Calculated properties

Calculations on anatase TiO2 (I41/amd) ((100)-plane biaxial strain: -1%) with GFN1-xTB (tight binding) yield an energy relative to the unstrained cell of 0.784 meV/atom and a mean in-plane stress, positive in tension of -1.247 GPa.

Calculations on Cu2Bi2O2SSe (P4mm) (under uniaxial strain of +2.4% in the [001] direction) with rVV10 yield an energy relative to the unstrained cell of 1.912 meV/atom and a uniaxial stress, positive in tension of 1.472 GPa.

Calculations on β-cristobalite SiO2 (I-42d) (shear strain of +3% between the [110] and [001] directions) with PET-OMat-S+D3(BJ) (machine-learned potential) yield an energy relative to the unstrained cell of 1.435 meV/atom and a shear stress of 0.921 GPa.

Calculations on AgNi2AlO4 (I-42m) ((110)-plane biaxial strain: +2.4%) with DFT (r2SCAN) (remark: doubtful) yield an energy relative to the unstrained cell of -48.59 meV/atom.

With r2SCAN+D3(BJ), we obtain for Mo2SSe2Te (Pm) ((001)-plane biaxial strain: +2%) an energy relative to the unstrained cell of 10.80 meV/atom and a mean in-plane stress, positive in tension of 3.988 GPa.

With vdW-DF-cx, we obtain for InAlN2 (I-42d) (under uniaxial strain of -1.5% in the [001] direction) an energy relative to the unstrained cell of 0.947 meV/atom and a uniaxial stress, positive in tension of -1.490 GPa.

Calculations on Fe2Co3Ge (P-3m1) (under uniaxial strain of -3% in the [0001] direction) with MACE-MPA-0 (machine-learned potential) yield an energy relative to the unstrained cell of 12.05 meV/atom and a uniaxial stress, positive in tension of -11.39 GPa.

With r2SCAN+D3(BJ), we obtain for Tl2O2ClI (Pmm2) ((001)-plane biaxial strain: +1.2%) an energy relative to the unstrained cell of 2.317 meV/atom and a mean in-plane stress, positive in tension of 1.307 GPa.

With MACE-MPA-0+D3(BJ) (machine-learned potential), we obtain for Y2ScInN4 (Pmm2) (-3.6% uniaxial strain along [001]) an energy relative to the unstrained cell of 17.55 meV/atom and a uniaxial stress, positive in tension of -11.79 GPa.

With PET-OMat-S (machine-learned potential), we obtain for Sc2InAl2N5 (C2/m) (+2% biaxial strain in the (001) plane) an energy relative to the unstrained cell of 9.553 meV/atom and a mean in-plane stress, positive in tension of 6.875 GPa.

Calculations on SrAsH (P21/m) (+1.6% biaxial strain in the (010) plane, other dimensions held) with PET-OMAD-S (machine-learned potential) yield an energy relative to the unstrained cell of 2.687 meV/atom and a mean in-plane stress, positive in tension of 1.198 GPa.

With mBEEF, we obtain for SrPdF6 (Fm-3m) ((001)-plane biaxial strain: +3%) an energy relative to the unstrained cell of 12.39 meV/atom and a mean in-plane stress, positive in tension of 3.276 GPa.

With DFT (PBEsol), we obtain for rock-salt CaO (Fm-3m) (+3% uniaxial strain along [110]) an energy relative to the unstrained cell of 6.924 meV/atom and a uniaxial stress, positive in tension of 5.432 GPa.

With Stillinger-Weber (force field), we obtain for zinc-blende ZnSe (F-43m) (shear strain of +3.6% between the [110] and [001] directions) an energy relative to the unstrained cell of 2.814 meV/atom and a shear stress of 1.111 GPa.

Calculations on rock-salt PbSe (Fm-3m) (+2.25% shear strain between [110] and [001]) with DFT (LDA) yield an energy relative to the unstrained cell of 0.553 meV/atom and a shear stress of 0.332 GPa.

With DFT (PBEsol), we obtain for MgHfN2 (R-3m) (under uniaxial strain of -1.5% in the [0001] direction) an energy relative to the unstrained cell of 2.914 meV/atom and a uniaxial stress, positive in tension of -5.248 GPa.

Calculations on HfSn2O6 (P-31m) (+2.4% strain along [0001], no Poisson relaxation) with DFT (LDA) yield an energy relative to the unstrained cell of 4.734 meV/atom and a uniaxial stress, positive in tension of 5.239 GPa.

With r2SCAN+rVV10, we obtain for K2NaInI4 (P2/m) (under uniaxial strain of +1.5% in the [010] direction) an energy relative to the unstrained cell of 0.345 meV/atom and a uniaxial stress, positive in tension of 0.183 GPa.

Calculations on perovskite LaYO3 ((001)-plane biaxial strain: -2.4%) with DFT (r2SCAN) yield an energy relative to the unstrained cell of 13.48 meV/atom and a mean in-plane stress, positive in tension of -6.051 GPa.

Calculations on MgGeN2 (R3m) (+1% strain along [0001], no Poisson relaxation) with DFT (r2SCAN) yield an energy relative to the unstrained cell of 1.036 meV/atom and a uniaxial stress, positive in tension of 3.075 GPa.

Calculations on MgTiIrGa (F-43m) (+2% uniaxial strain along [111], other dimensions held) with DFT (r2SCAN) yield an energy relative to the unstrained cell of 5.184 meV/atom and a uniaxial stress, positive in tension of 5.684 GPa.

With r2SCAN+SOC, we obtain for Cu6SnWSe4S4 (Imm2) (+2.4% (010) biaxial strain, out-of-plane dimension fixed) an energy relative to the unstrained cell of 9.635 meV/atom and a mean in-plane stress, positive in tension of 2.894 GPa.

Calculations on LiMgH3 (R3c) (shear strain of +0.75% between the [11-20] and [1-100] directions) with DFT (r2SCAN) yield an energy relative to the unstrained cell of 0.058 meV/atom and a shear stress of 0.263 GPa.

Calculations on Zn3S2Te (I-4m2) ((001)-plane biaxial strain: +3.6%) with DFT (r2SCAN) yield an energy relative to the unstrained cell of 13.86 meV/atom and a mean in-plane stress, positive in tension of 2.712 GPa.